r2SCAN meta-GGA predicts that an O vacancy with added H near the interface of orthorhombic Hf$_{0.5}$Zr$_{0.5}$O$_2$(100) on amorphous Al$_2$O$_3$ (0.0 Å into the amorphous Al2O3 from interface 1) (remark: one site in one model; a lower structure may be missing; the passivant doesn't stay bonded at the defect; its depth differs with its charge; not checked against measurements) has a reaction energy for defect passivation by H$_2$ molecules (negative for exothermic), Fermi level at gap centre of orthorhombic-phase Hf$_{0.5}$Zr$_{0.5}$O$_2$ of -0.53 eV.